Calculated properties

With AM05, we obtain for cubic Mn$_{2}$CoSn intermetallic in F$\bar{4}$3m (+2% biaxial strain in (111), no Poisson relaxation) (remark: doubtful: the run may have ended in a false, metastable or unconverged electronic or spin state) a spin polarisation in the vicinity of the Fermi level of -58.29 % and a largest local magnetic moment (spin contribution) of 3.392 Bohr magnetons.